Mo(110), with half a layer of O in threefold hollows (2×1), surface Mo atom (bonded to O and 10 Mo, and to O of the adsorbate; 1.1 Å below the adsorbate-free surface's top heavy atom) beside intact adsorbed H2O2, coverage 0.89 per nm²
functional: r²SCAN ΔSCF on r²SCAN+rVV10 geometries
remark: at best metastable, as a reacted form is lower
Mo 3d5/2 binding energy (referenced to the Fermi level, calibrated to one measured line): 228.08 eV
Mo 3d5/2 BE shift from the substrate signal: 0.18 eV
initial-state part of BE(Mo 3d5/2) − BE(substrate Mo 3d5/2): 0.33 eV
final-state contribution to the Mo 3d5/2 core-level shift relative to the substrate peak: -0.15 eV